| Formula | Symmetry | Case | Method | Result |
|---|---|---|---|---|
| Mo2AuC | P63/mmc | - | r²SCAN | density 11.92 g/cm^3; mean NN distance 2.294 Å; a-axis lattice constant 3.098 Å; lattice parameter c 13.44 Å; average distance from the Mo site to its 3 nearest neighbors 2.097 Å |
| Cs2Li2SeTe | P4mm | - | HSE | conduction-band effective mass 0.39 m_e |
| LiAlS2 | P3m1 | - | HSE12 | calculated direct gap E_g,dir 4.691 eV |
| B2AsN | P-4m2 | biaxially strained by +0.5% in the (001) plane | GFN1-xTB (tight binding) | average volume per atom 9.6 Å³ per atom |